First-principles data

HSE06 on r2SCAN geometries gives an In atom (bonded to 6 O; 2.15 Å from the defect) at an O vacancy (charge +2; the missing O was bonded to 2 In, 1 Ga and 1 Zn; nearest metals In at 2.2 Å, Ga at 2.3 Å, In at 2.3 Å, Zn at 2.9 Å and Zn at 3.4 Å) in amorphous indium gallium zinc oxide with an atomic ratio of In:Ga:Zn = 2:1:3 (remark: such values missed their lab check, which had only other elements; a learned potential made the glass; includes a lasting rearrangement of the glass) a quadrupole coupling C_Q of ¹¹⁵In of 340 MHz. PBEsol on r2SCAN geometries gives a recoil event initiated on the arsenic sublattice of gallium arsenide [F-43m] (E_recoil = 14.3 eV, single run, T = 0 K, N = 144 atoms, CN = 4 (Ga), PKA direction [0.75 0.4 1], 54° off the PKA→Ga bond vector, impact parameter b = 1.3 Å to As 3.8 Å ahead) (remark: not checked against measurements) a potential energy over the perfect crystal's (at the trajectory's highest frame) of 10.62 eV. HSE predicts that an O₂Si≡Si• centre near the SiO2/Si(111) interface (depth in a-SiO2 = 1.4 Å, relative to interface 1) (remark: one site in one model; this method missed its lab check) has a transition level above valence band of Si (+1/0) of 0.64 eV. PBEsol on r2SCAN geometries gives the I1 stacking fault on (0001) in cadmium selenide [P63mc] (remark: not checked against measurements) a fault energy of -1.6 mJ/m². r2SCAN+rVV10 gives tetragonal (P42/nmc) Hf0.5Zr0.5O2 with Si on 6.25% of the cation sites (clamped to the polar phase's (001) plane at +2% biaxial strain, in its own lowest orientation, one quasi-random Hf15Zr15Si2O64 cell) (remark: the tetragonal cell is distorted, and is tetragonal only on average) an effective coordination number of Si of 4.0, a mean bond length of Si of 1.673 Å, an effective coordination number of Hf of 6.0, a mean bond length of Hf of 2.115 Å, an effective coordination number of Zr of 6.3 and a mean bond length of Zr of 2.140 Å. B3LYP-D4/C-PCM gives the aqueous cleavage of the Ge-O bond of GeCl3-OGeH3 (a cluster model of GeO2) by HF with H3O⁺ (3 further explicit waters, etchant at 1 mol/L, its parts already together, associative path) (remark: this method missed its lab check) a Gibbs energy rise at 25 °C (between the two points that set ωB97M-V's barrier) of 49.3 kJ/mol. r2SCAN+rVV10 gives the reaction SiH2CH3* → SiH2* + CH3* (decomposition of an adsorbed fragment; the group's CH3 moves to a surface Ge atom that is two bonds from its site, and its Si atom bonds to a surface Ge atom that is two bonds from its site) at the two atoms of one dimer (Ge-SiH2CH3 and Ge-H) on Ge(001)-(2×1) with no spectator adsorbates around the reaction site (A = 2.56 nm² per surface cell) (remark: a state with two lone dangling bonds may have a lower, spin-polarized form) a length of the new C-Ge bond in the product of 1.97 Å and a length of the new Si-Ge bond in the product of 2.46 Å. HSE06+rVV10 on r2SCAN+rVV10 geometries gives one zinc atom on an unsupported 1H-MoSe2 monolayer with two neighbouring columns of selenium removed (remark: not checked against measurements; assumes that the spin changes freely; leaving the opening costs more) a barrier to pass through the sheet from where it lands of 0.30 eV. HSE predicts that Ga-site Sr in wurtzite gallium nitride [P63mc] (lowest-energy configuration for each charge state) (remark: not checked against measurements) has a relaxation volume (charge 0) of 15.4 Å³, a slope of the formation energy with tensile biaxial strain in the (001) plane (charge 0) of -323 meV/%, a slope of the formation energy with tensile strain under uniaxial stress along [100] (charge 0, minimum over orientations) of -115 meV/% and a slope of the formation energy with tensile strain under uniaxial stress along [100] (charge 0, maximum over orientations) of -100 meV/%. GGA-PBEsol predicts that (Sr, F) co-doped rutile TiO2 with 1 Sr replacing Ti and 2 F replacing O in 8 formula units (most stable configuration found, fully relaxed cell, orthorhombic Imm2, parent rutile axes with a ≤ b) (remark: not checked against measurements) has a lattice constant a of 4.975 Å, a lattice constant b of 4.975 Å, a lattice constant c of 2.974 Å, a volume per formula unit of 36.17 Å³ and a largest deviation of a cell angle from 90° of 10.6 degrees. rev-vdW-DF2 predicts that atomic Cl adsorbed on Si-terminated tetragonal MoSi2(112) precovered with 9.7 N per nm² (1.24 nm² cell) (remark: the surface itself rearranges; the layer has a lower arrangement that the search missed; may include a further rebuilding of the surface) has a net Bader charge on the adsorbate of -0.75 e, a work function change on adsorption of 0.29 eV and a highest harmonic wavenumber of the adsorbate of 355 cm-1. ωB97M-V/SMD//B3LYP-D4 gives the aqueous cleavage of the Si-N bond of SiF3-NHSiH3 (a cluster model of silicon nitride) by two HF (3 further explicit waters, etchant at 1 mol/L, its parts already together, associative path) (remark: this method missed its lab check) a Gibbs energy of the product complex relative to the separated reactants (25 °C) of -74.3 kJ/mol. rev-vdW-DF2 predicts that one gallium atom incorporated on the tantalum sublattice of Al3Ta at 4.0 Å below the aluminum-terminated (110) face (structural relaxation displaces gallium from the site) has a height of Ga above the clean surface's top atoms of -3.08 Å, a displacement of Ga from the lattice site of 0.90 Å, a distance from Ga to the nearest Al of 2.67 Å, a distance from Ga to the nearest Ta of 3.23 Å, a Bader charge of Ga of -0.93 e and a largest displacement of a host atom of 0.64 Å. harmonic transition-state theory on r2SCAN+rVV10//rev-vdW-DF2 gives the surface reaction Al(CH3CH(CH2)CH3)2(acac)(ads) → Al(CH3CH(CH2)CH3)(acac)(ads) + CH3CH(CH2)CH3(ads) on Al/Ir-terminated IrAl(110) (acac: acetylacetonate) (remark: the same calculation in rev-vdW-DF2 missed its lab check on barriers; DFT didn't follow the whole path) a log10 of the forward rate constant in s⁻¹ (200 °C) of 8.7, a log10 of the forward rate constant in s⁻¹ (300 °C) of 9.2, a log10 of the forward rate constant in s⁻¹ (400 °C) of 9.6, a log10 of the backward rate constant in s⁻¹ (300 °C, per site at unit coverages) of -0.8 and a log10 of the reaction probability per collision from the gas (300 °C) of 0.0. HISS predicts that a-InGaZnO4 with interstitial O (at a site where it rests at charge 0 as a peroxide ion, with O bonded to Ga at 2.00 Å, Zn at 2.28 Å, and O bonded to Ga at 1.93 Å, Zn at 2.14 Å, In at 2.43 Å) (remark: a learned potential made the glass; not checked against measurements, and a related check on crystals missed; a single hole may be bound too weakly; one site in one model; includes a lasting rearrangement of the glass; a lower form of another sort isn't counted) has an effective correlation energy U of -1.54 eV. r2SCAN ΔSCF on r2SCAN+rVV10 geometries gives a C atom (in C2H5O; bonded to 2 H, O and C) of reacted Si(OEt)4 (split into C6H15O3Si (on Mo and O) and C2H5O (on Mo)) on p(2×1)-O/Mo(110) (0.5 ML, threefold hollow) (at a coverage of 0.89/nm²) (remark: not checked against measurements; other products may be lower) a core-level C 1s binding-energy shift (relative to C bonded to 2 H, O and C in gaseous Si(OEt)4, after adding the adsorbate-free surface's work function) of -0.76 eV, an initial-state part of the C 1s shift (relative to C bonded to 2 H, O and C in gaseous Si(OEt)4, after adding the adsorbate-free surface's work function) of 1.48 eV and a final-state (screening) part of the C 1s shift (relative to C bonded to 2 H, O and C in gaseous Si(OEt)4, after adding the adsorbate-free surface's work function) of -2.24 eV.